Simulation summary

At the r²SCAN+D3(BJ)-ATM+SOC level, La₄PAsSb₂ (#10) (uniaxial [001] strain of +1%) shows an average DOS within approximately ±0.2 eV of the Fermi level of 0.084 states/eV per atom.